Electrons in CuGaO2 [Pna21] was studied in HSE06 with spin–orbit coupling, where its 900 K Seebeck coefficient when doped to 1e+18 carriers per cubic centimeter equals -543 uV/K, its 900 K Seebeck coefficient when doped to 1e+19 carriers per cubic centimeter equals -346 uV/K and its 900 K Seebeck coefficient when doped to 1e+20 carriers per cubic centimeter equals -162 uV/K.
ZnBeSe2 [P-4m2] was studied in r²SCAN, where its elastic tensor component C11 equals 133 GPa, its elastic tensor component C12 equals 27.8 GPa, its elastic tensor component C13 equals 54.2 GPa, its elastic tensor component C33 equals 112 GPa, its elastic tensor component C44 equals 51.8 GPa and its elastic tensor component C66 equals 27.3 GPa.
CaAl4O7 [Pmn21] was studied in r²SCAN, where its Fröhlich coupling constant α for electrons equals 3.17, its binding energy of the electron polaron equals 171 meV, its electron-polaron mass m_pol equals 0.90 m₀, its hole polaron coupling constant (Froehlich alpha) equals 9.99 and its average energy of the polar longitudinal-optic modes equals 52 meV.
YNi(SO4)(OH)3 [Pnma] was studied in r2SCAN+U (remark: without LO-TO splitting), where its highest optical phonon frequency at Γ equals 3639 cm^-1.